DFT results

a-InGaZnO4 model prepared by cooling at 3 K/ps, O atom (of a hydroxyl; neighbours Zn at 1.96 Å (which has 4 O), Zn at 2.01 Å (5 O); H at 0.968 Å; 0.97 Å from the defect) at an O vacancy holding two H (charge +2; as one H on metal and a hydroxyl; the missing O was bonded to 1 In, 1 Ga and 1 Zn; nearest metals In at 2.0 Å, Ga at 2.0 Å, Zn at 2.5 Å, Zn at 2.9 Å and Ga at 2.9 Å)
functional: r²SCAN
remark: not checked against measurements; a learned potential made the glass; without the cell's charged background, about 0.2 eV higher per unit of positive charge; with the core hole its sign may differ
ΔE_B(O 1s, initial state) with respect to the pristine-film O average: 0.45 eV
initial-state O 1s core-level shift (CLS) from the same atom's binding energy in the pristine structure: 0.65 eV

wurtzite AlN (space group P63mc), Mo on Al's site, charge +3
functional: r²SCAN
remark: such values missed their lab check
nitrogen 1s initial-state chemical shift in binding energy, referenced to the perfect lattice and averaged over the 3 atoms in the lower-valued of 2 distinct sets lying 1.9 Å from the centre of the defect: 3.38 eV
initial-state N 1s core-level binding energy shift relative to the pristine crystal for an atom 1.9 Å from the defect center (higher value of 2 inequivalent site types at that distance): 3.50 eV
initial-state N 1s BE shift vs. pristine bulk (one atom, 3.0 Å from defect center): 1.73 eV

amorphous indium zinc oxide with an atomic In:Zn ratio of 5:1, Zn atom (neighbours O at 1.93, 1.97, 2.00 and 2.13 Å; nearest metal Zn at 3.00 Å; 4.0 Å from the defect) at interstitial H (charge 0; as H on metal; nearest metals Zn at 1.7 Å, In at 2.1 Å, In at 3.0 Å, In at 3.1 Å and In at 3.2 Å)
functional: LAK on r2SCAN geometries
remark: a learned potential made the glass; the structure isn't a minimum in HSE06; this form is never the stable one in HSE06
integrated s spin density within the atom's PAW sphere: -0.002 electrons
p spin population ρ_p inside the atom's PAW sphere: 0.004 electrons
d-projected spin population within the atomic PAW sphere: 0.018 electrons

CoAl (cobalt aluminide) (space group Pm-3m), migration of the B interstitial
functional: RPBE on rescaled r2SCAN geometries
remark: not checked against measurements; run without spin, though r2SCAN would give the crystal moments
migration barrier for 3D diffusion without ZPE correction: 0.64 eV
ZPE-corrected 3D migration barrier (ZPE from r2SCAN): 0.59 eV

Cl-passivated Si(111), reaction H2(g) + Cl* → H* + HCl(g) (exchange with a surface group; the two bonds swap partners) at a surface Si atom, A = 1.15 nm² per surface cell
functional: r2SCAN+rVV10
remark: not checked against measurements
pre-reaction adsorption energy, negative when bound: -0.03 eV
energy of reaction between isolated reactants and isolated products: 0.75 eV
reaction energy excluding product desorption (separated reactants to adsorbed products): 0.58 eV
desorption energy of the gaseous product: 0.17 eV

tetragonal polymorph of ZrO2 (P42/nmc) with 6.25% of its cations replaced by Al, one cation plane normal to the polar phase's b axis being filled before the adjacent one is started, and 1.56% of its O sites left vacant to balance the charge, no applied stress or strain, modeled with a Zr30Al2O63 cell
functional: r2SCAN+rVV10
average AIM (Bader) charge of Al: 2.58 e
average AIM (Bader) charge of Zr: 2.70 e
average AIM (Bader) charge of O: -1.37 e

CuAl intermetallic (space group C2/m), Cu antisite on the Al site, Wyckoff site of multiplicity 2 (2/m), cell setting with β = 125°
functional: r2SCAN + dilute-defect thermodynamics with r2SCAN vibrations
remark: not checked against measurements
log10 of the equilibrium defect site fraction (per lattice site) at 400 °C, on-stoichiometry: -3.8
base-10 logarithm of the equilibrium number of defects per lattice site at 400 °C in off-stoichiometric material with 0.2 at.% excess aluminum: -5.0
base-10 logarithm of the equilibrium number of defects per lattice site at 400 °C in off-stoichiometric material with 0.2 at.% excess copper: -2.8

step with initial state cyclo[C(CH2CH3)(O)CHCCHCHCH]* and final state CH3CH2C(O)CHCCHCHCH* on Ru (0001)
functional: r2SCAN+rVV10//rev-vdW-DF2
remark: not checked against measurements
energy of reaction with all species adsorbed separately: -0.82 eV

amorphous HfO2 with 6.7×10¹⁴ OH/cm², reaction toluidine → toluidine* (which only swaps a proton with the surface; toluidine = p-toluidine), A = 1.19 nm² per cell
functional: rev-vdW-DF2//r2SCAN+rVV10
remark: not checked against measurements; one patch of a glass that a learned potential made; other bonds change too; the step only swaps a proton, and leaves the molecule whole
adsorbed-product state energy with respect to the isolated reactants: -1.30 eV

anatase TiO2 with 2 Sc for Ti and 1 W for Ti in 8 formula units, lowest arrangement found, stress-free, space group P1, the ideal anatase cell's axes a ≤ b
functional: GGA-PBEsol
remark: the same calculation in r2SCAN+rVV10 missed its lab check; functionals disagree on whether it's polar; the cell is polar, so this may be a frozen ferroelectric's response
a-axis soft-mode frequency: 44 cm-1
ω_soft (E ∥ b): 50 cm-1
soft phonon frequency for polarization along c: 305 cm-1
fraction of the a-axis ionic permittivity due to the soft mode: 0.47
relative contribution of the soft mode to the lattice dielectric constant along b: 0.37
Δε_soft/ε_ion along c: 0.15

O interstitial near the amorphous HfO2/amorphous In3GaZn2O8 interface, 2.8 Å into the amorphous HfO2 from interface 1, bonded to 3 Hf + 1 O at charge +2, bonded to 3 Hf at charge -2, Fermi level at the VBM of amorphous In3GaZn2O8, against O2 molecules
functional: HISS
remark: one site in one model; includes a wider rearrangement of the stack; the defect moves or rebonds away from this site; not checked against measurements
E^f (q = -2): 3.81 eV

the gas-phase addition MoOF4 + N2H4 → Mo(NH2NH)(OH)F4
functional: transition-state theory with Eckart tunneling on r2SCAN-D4//ωB97X-D3(BJ)
remark: not checked against measurements; may be far slower at low pressure
log10 of the high-pressure-limit rate constant (cm³ molecule⁻¹ s⁻¹) at 100 °C: -19.5
log10 of the high-pressure-limit rate constant (cm³ molecule⁻¹ s⁻¹) at 200 °C: -18.7
log10 of the high-pressure-limit rate constant (cm³ molecule⁻¹ s⁻¹) at 300 °C: -18.1
log10 of the high-pressure-limit rate constant (cm³ molecule⁻¹ s⁻¹) at 400 °C: -17.6

gaseous Zn4(OCH2tBu)4(Et)4 in the saturated vapor over solid Zn4(OCH2tBu)4(Et)4, P42/n molecular crystal with 2 formula units in the primitive unit cell
functional: r2SCAN-D4//rev-vdW-DF2
remark: the same calculation in rev-vdW-DF2 missed its lab check on differences between like compounds; melting and decomposition are ignored; this method overstates metal-organics' vapor pressures, on average over tenfold; a very soft mode may overstate the entropy and pressure
vapor mole fraction y_i at P_sat = 1 Torr: 0.99

4H-silicon carbide, Si vacancy defect paired with a Ti dopant on a Si site, 4H polytype, charge -3, spin 1/2, on the hexagonal site of Si and the quasi-cubic site of Si, about C1 symmetry, nucleus: Si with 4 C at 1.83 to 1.91 Å, 1.83 Å from the atom with the most spin, the higher in isotropic coupling's size of 2 such
functional: r2SCAN on HSE06 geometries
spin density integrated over the atom's Voronoi cell: 0.004 electrons

Au (gold) (space group Fm-3m), suspended (110)-oriented film, 1.75 nm in thickness,, 12 ML thick
functional: r²SCAN
remark: this method missed its lab check on elements' work functions
work function: 4.99 eV

B1 magnesium oxide, C dopant on an O site, charge state -2, free-carrier scattering neglected, defect concentration 1 × 10²⁰ cm⁻³
functional: r2SCAN + T-matrix and Boltzmann transport
remark: this method missed its lab check on dopants that give free carriers; the defect's scattering is probably a little low
lattice contribution to thermal conductivity at room temperature including boundary scattering with L_b = 20 nm: 16.8 W/m·K
lattice contribution to thermal conductivity at room temperature including boundary scattering with L_b = 100 nm: 27.2 W/m·K
lattice contribution to thermal conductivity at room temperature including boundary scattering with L_b = 1000 nm: 37.4 W/m·K

amorphous indium zinc oxide with an atomic In:Zn ratio of 1:1, O atom (bonded to 3 In and 1 Zn at 1.93 to 2.48 Å), undefected host, quenched structure no. 1
functional: LAK on r2SCAN geometries
remark: such values missed their lab check; a learned potential made the glass
NQCC C_Q for ¹⁷O: -1.84 MHz

gaseous TaCl4F in the saturated vapor over solid Ta4Cl16F4, molecular crystal, space group I-4, 1 formula unit per primitive cell
functional: PBE0-D4//rev-vdW-DF2
remark: the same calculation in rev-vdW-DF2 missed its lab check on differences between like compounds; melting and decomposition are ignored
vapor mole fraction y_i at P_sat = 1 Torr: 1

amorphous indium gallium oxide with an atomic In:Ga ratio of 2:1, O atom (bonded to 4 In; 3.51 Å from the defect) at an O vacancy (charge 0; the missing O was bonded to 2 In and 1 Ga; nearest metals In at 1.7 Å, In at 1.7 Å, Ga at 2.6 Å, Ga at 3.1 Å and Ga at 3.3 Å)
functional: LAK on r2SCAN geometries
remark: such values missed their lab check; a learned potential made the glass; it may ionize in a larger cell
NQCC C_Q for ¹⁷O: -2.12 MHz

gas-phase reaction BCl2(OtBu) → BCl2(OH) + Me2C=CH2
functional: ωB97M(2)//PBE0-D3(BJ)
remark: not checked against measurements
single-step barrier height in enthalpy at 298 K: 199.2 kJ mol⁻¹

gaseous EtC≡CEt⁺, doublet, cation of: 3-hexyne
functional: ωB97X-D3(BJ)
Hirshfeld spin population on each C atom that bears no H: 0.37

gas-phase dissociation ZnCl2(NHMe2) → ZnCl2 + HNMe2
functional: r2SCAN-D4//ωB97X-D3(BJ)
remark: not checked against measurements
ΔE_diss(0 K): 1.09 eV

H2S adsorbed at the bare (001) face of monoclinic WO3, molecular adsorption, coverage 0.92 nm⁻²
functional: r2SCAN+rVV10
shortest S-W bond length between adsorbate and surface: 2.82 angstrom
shortest H-bond distance r(H···O), adsorbate S-H donor: 2.06 angstrom
maximum change in S–H bond length upon adsorption: 0.011 angstrom

gas-phase dissociation (CH2SiCl2)2⁻ → C2H4Cl3Si2 (SMILES Cl[Si]1C[Si](Cl)(Cl)C1) + Cl⁻, parent molecule: 1,1,3,3-tetrachloro-1,3-disilacyclobutane
functional: ωB97M-V//ωB97X-D3(BJ)
remark: not checked against measurements
dissociation energy at 0 K: 1.78 eV